Simulation summary

| compound | system | method | remark | result |
|---|---|---|---|---|
| gaseous Ge(OH) | name: hydroxogermanium | binary-encounter-Bethe (BEB) theory on Hartree-Fock orbitals with an ωB97M-V threshold | this method missed its lab check | maximum total electron ionization cross section σ_max 5.60 Å² |
| gaseous GeCl(NH2)2 | name: diamidochlorogermanium | binary-encounter-Bethe (BEB) theory on G0W0 levels//ωB97X-D3(BJ) | this method missed its lab check | maximum total electron ionization cross section σ_max 12.7 Å² |
| gaseous SnHCl3 | name: trichlorohydridotin | binary-encounter-Bethe (BEB) theory on G0W0 levels//ωB97X-D3(BJ) | this method missed its lab check | maximum total electron ionization cross section σ_max 14.0 Å² |
| gaseous Nb(tBu)Cl4 | name: (tert-butyl)tetrachloroniobium | binary-encounter-Bethe (BEB) theory on G0W0 levels//ωB97X-D3(BJ) | not checked against measurements | maximum total electron ionization cross section σ_max 30.2 Å²; incident electron energy at maximum ionization cross section 70 eV |
| gaseous NSi2H6 | name: disilylaminyl radical | binary-encounter-Bethe (BEB) theory on G0W0 levels//ωB97X-D3(BJ) | this method missed its lab check | maximum total electron ionization cross section σ_max 10.7 Å² |
| gaseous CCl2Br2 | name: dibromodichloromethane | binary-encounter-Bethe (BEB) theory on G0W0 levels//ωB97X-D3(BJ) | this method missed its lab check | maximum total electron ionization cross section σ_max 16.8 Å² |
| gaseous SiH2(tBu) | name: (tert-butyl)dihydridosilicon | binary-encounter-Bethe (BEB) theory on Hartree-Fock orbitals with an ωB97M-V threshold | this method missed its lab check | maximum total electron ionization cross section σ_max 14.8 Å² |
| gaseous TiMe2 | name: dimethyltitanium | binary-encounter-Bethe (BEB) theory on G0W0 levels//ωB97X-D3(BJ) | not checked against measurements | maximum total electron ionization cross section σ_max 12.1 Å²; incident electron energy at maximum ionization cross section 68 eV |
| gaseous Ta(NtBu) | name: (tert-butylimido)tantalum | binary-encounter-Bethe (BEB) theory on G0W0 levels//ωB97X-D3(BJ) | not checked against measurements | maximum total electron ionization cross section σ_max 21.1 Å²; incident electron energy at maximum ionization cross section 65 eV |
| gaseous AsH(vinyl) | name: hydrido(vinyl)arsenic | binary-encounter-Bethe (BEB) theory on G0W0 levels//ωB97X-D3(BJ) | this method missed its lab check | maximum total electron ionization cross section σ_max 9.93 Å² |
| gaseous MoOFCl | name: chlorofluorooxomolybdenum | binary-encounter-Bethe (BEB) theory on G0W0 levels//ωB97X-D3(BJ) | not checked against measurements | maximum total electron ionization cross section σ_max 10.4 Å²; incident electron energy at maximum ionization cross section 86 eV |
| gaseous InMe(vinyl) | name: methyl(vinyl)indium | binary-encounter-Bethe (BEB) theory on G0W0 levels//ωB97X-D3(BJ) | this method missed its lab check | maximum total electron ionization cross section σ_max 13.6 Å² |
| gaseous IrF(CO) | name: carbonylfluoroiridium | binary-encounter-Bethe (BEB) theory on G0W0 levels//ωB97X-D3(BJ) | not checked against measurements | maximum total electron ionization cross section σ_max 10.4 Å²; incident electron energy at maximum ionization cross section 88 eV |
| gaseous Ni(allyl)(hfac) | name: (allyl)(hexafluoroacetylacetonato)nickel | binary-encounter-Bethe (BEB) theory on G0W0 levels//ωB97X-D3(BJ) | not checked against measurements | maximum total electron ionization cross section σ_max 29.6 Å²; incident electron energy at maximum ionization cross section 102 eV |
| gaseous Pd(OH)(dmap) | name: (1-dimethylamino-2-propoxo)(hydroxo)palladium | binary-encounter-Bethe (BEB) theory on Hartree-Fock orbitals with an ωB97M-V threshold | not checked against measurements | maximum total electron ionization cross section σ_max 22.9 Å²; incident electron energy at maximum ionization cross section 85 eV |
| gaseous GeEtCl3 | name: trichloro(ethyl)germane | binary-encounter-Bethe (BEB) theory on Hartree-Fock orbitals with an ωB97M-V threshold | this method missed its lab check | maximum total electron ionization cross section σ_max 16.9 Å² |
| gaseous SiMe2(nPr) | name: dimethyl(propyl)silicon | binary-encounter-Bethe (BEB) theory on G0W0 levels//ωB97X-D3(BJ) | this method missed its lab check | maximum total electron ionization cross section σ_max 19.5 Å² |
| gaseous InEt2Cl | name: chlorodiethylindium | binary-encounter-Bethe (BEB) theory on Hartree-Fock orbitals with an ωB97M-V threshold | this method missed its lab check | maximum total electron ionization cross section σ_max 18.4 Å² |
| gaseous As(NMe2)3 | name: tris(dimethylamino)arsine | binary-encounter-Bethe (BEB) theory on Hartree-Fock orbitals with an ωB97M-V threshold | this method missed its lab check | maximum total electron ionization cross section σ_max 26.8 Å² |
| gaseous TeMe(CF3) | name: methyl(trifluoromethyl)tellurium | binary-encounter-Bethe (BEB) theory on Hartree-Fock orbitals with an ωB97M-V threshold | this method missed its lab check | maximum total electron ionization cross section σ_max 11.3 Å² |
| gaseous AlMe(NiPr2) | name: (diisopropylamido)(methyl)aluminium | binary-encounter-Bethe (BEB) theory on G0W0 levels//ωB97X-D3(BJ) | this method missed its lab check | maximum total electron ionization cross section σ_max 27.2 Å² |
| gaseous GaMe2Ph | name: dimethyl(phenyl)gallium | binary-encounter-Bethe (BEB) theory on Hartree-Fock orbitals with an ωB97M-V threshold | this method missed its lab check | maximum total electron ionization cross section σ_max 21.4 Å² |
| gaseous SnBr3I | name: tribromoiodotin | binary-encounter-Bethe (BEB) theory on Hartree-Fock orbitals with an ωB97M-V threshold | this method missed its lab check | maximum total electron ionization cross section σ_max 19.7 Å² |
| gaseous GaBr3(PMe3) | name: tribromo(trimethylphosphine)gallium | binary-encounter-Bethe (BEB) theory on G0W0 levels//ωB97X-D3(BJ) | this method missed its lab check | maximum total electron ionization cross section σ_max 28.7 Å² |